Calculated properties

| formula | space group | system | method | remark | result | expt. |
|---|---|---|---|---|---|---|
| SrLa₂ | I4/mmm | - | AM05 | - | bulk modulus 22 GPa | - |
| TaW2Mo3C3 | Cm | neutral C vacancy (next to 2 Mo, 2 Ta and 2 W), 27-atom cell | PBEsol | - | mean outward shift of the defect site's first shell of neighbours -0.032 Å; largest shift of a host atom 0.051 Å | - |
| WTiC₂ | Pmm2 | Ti_W (q = 0), pure-element reservoirs, 32-atom supercell | BEEF-vdW | doubtful: it includes the strain energy of another functional's geometry | formation energy -0.37 eV | - |
| ordered Mg₀.₅Hg₀.₅PbSe₂ | I4̄2m | - | PBEsol | - | highest zone-centre vibration of the computed cell 249.4 cm⁻¹; hole mass (harmonic mean over directions) 0.602 m_e | - |
| P-Ti₃AlC | - | Nb_Al, 25% Nb doping | PBEsol | - | density of states within about 0.4 eV of the Fermi level 0.781 states/eV per atom | - |
| LaPtGa₃ | I4mm | (100)-oriented surface, film thickness 8.7 Å | HISS | doubtful: it includes the strain energy of another functional's geometry | surface energy 1.28 J/m² | - |
| Ac₂CoCuO₆ | C2/m | V_Co (q = 0), calculated in a cell of 40 atoms | r²SCAN | doubtful | net spin moment of the cell 6.658 μB | - |
| Cs₂Pt₃S₄ | Fmmm | Sb_S, 1 out of 16 | PBEsol | - | net spin moment of the cell 0.999 μB; largest spin moment on one atom 0.167 μB | - |
| Sc₂Rh₅B₂Ge | P4/mbm | Ti_Sc, 1 out of 8 | PET-OMat-S (machine-learned potential) | - | substitution energy 0.92 eV | - |
| La3GeN | P4/mbm | (100) surface, 10.5 Å film | r²SCAN | - | density of states within about 0.2 eV of the Fermi level 0.806 states/eV per atom | - |
| PtNi₁₄Cu | Amm2 | V_Ni (q = 0) (site 2 of 7), calculated in a cell of 48 atoms | r²SCAN | - | mean outward shift of the defect site's first shell of neighbours -0.027 Å; largest shift of a host atom 0.039 Å | - |
| MgScNO | P4/mmm | V_O (q = 0), calculated in a cell of 32 atoms | r²SCAN+rVV10 | - | calculated gap between filled and empty levels 0.392 eV | - |
| cubic perovskite SrSiO₃ | - | Bi_Si, 1 out of 8 | rVV10 | doubtful: it includes the strain energy of another functional's geometry | substitution energy 4.15 eV | - |
| SrAl2Te4 | I422 | (100) surface, 8.2 Å film | r²SCAN | - | ionization potential 5.87 eV | - |
| WTiMo₂S₈ | Pmm2 | Sb_Mo (site 2 of 2), 1 out of 4 | optB88-vdW | - | density of states within about 0.4 eV of the Fermi level 0.277 states/eV per atom | - |
| BaCoO₃ | Cmcm | - | PBEsol | doubtful; without LO-TO splitting | highest zone-center phonon frequency 658 cm⁻¹ | - |
| IrPd₂Sn₄ | R3̄m | (112̄0)-oriented surface, film thickness 10.5 Å | rev-vdW-DF2 | doubtful: it includes the strain energy of another functional's geometry | surface energy 1.06 J/m² | - |
| ordered Cd₀.₅Zn₀.₅S | P4̄m2 | V_Cd (q = 0), calculated in a cell of 32 atoms | DD-RSH-CAM | - | calculated gap between filled and empty levels 0.000 eV | - |
| SrCa₂Au | Pnma | (010)-oriented surface, film thickness 14.9 Å | r²SCAN | - | work function 2.72 eV | - |
| Y₂PtN₂ | I4/mmm | O_N, 1 out of 10 | PBEsol | - | substitution energy -2.79 eV | - |
| 6R-TaSe2 | R3m | Ge substituting for Se (site 1 of 4), 1 in 16 | r²SCAN+D3(BJ) | doubtful: the cells may differ in a second way, such as a distortion that only some of them made, so their differences needn't come from the stated change | density of states within about 0.4 eV of the Fermi level 0.474 states/eV per atom | - |
| Sc4RuAg | P4/mmm | Pt substituting for Ru, 1 in 4 | OFR2 | - | density of states within about 0.4 eV of the Fermi level 1.230 states/eV per atom | - |
| Zn4SSeTe2 | Pmm2 | neutral Te-on-Zn antisite (next to 2 Se and 2 Te), 32-atom cell, from the pure elements | HSE06 | - | formation energy 3.73 eV | - |
| ZnCdSb2Te4Cl2 | C2/m | - | r²SCAN | doubtful: the cell and its end members may not have kept one structure | energy of mixing from CdSbTe2Cl and ZnSbTe2Cl in the C2/m structure 16.60 meV/atom | - |
| Ti4Ag3 | I4/mmm | - | PET-OMat-S (machine-learned potential) | - | formation energy -0.07 eV per atom | - |
| RuPt₆Pd | P4/mmm | - | HSE06 | - | density of states within about 0.4 eV of the Fermi level 0.983 states/eV per atom | - |
| TaW₅Mo₆ | Immm | (001)-oriented surface, film thickness 6.7 Å | r²SCAN | - | surface energy 3.39 J/m² | - |
| BaMgTe2O7 | Ama2 | As substituting for O (site 1 of 5), 1 in 28 | r²SCAN+D3(BJ) | doubtful: it includes the strain energy of another functional's geometry | substitution energy 4.72 eV | - |
| TaPd₃ | Pmmn | (100)-oriented surface, film thickness 9.1 Å | HISS | doubtful: it includes the strain energy of another functional's geometry | surface energy 1.95 J/m² | - |
| Y3Pd2Zn | P-3m1 | neutral Y vacancy (next to 7 Pd, 6 Y and 1 Zn), 36-atom cell, from the pure elements | GAM | doubtful: it includes the strain energy of another functional's geometry | formation energy 2.17 eV | - |
| Zr3N4 | R-3m | (11-20) surface, 5.1 Å film | r²SCAN | - | calculated smallest direct gap 0.949 eV | bulk Zr3N4 (cubic (c-Zr3N4), I-43d): band gap = 1.6 eV |
| fcc Ni | - | (111)-oriented surface, film thickness 6.0 Å | CHGNet 0.3.0 (machine-learned potential) | - | surface energy 1.77 J/m² | Ni (Fm-3m): mean surface energy = 1.86 J/m² (in ultra high vacuum or helium) |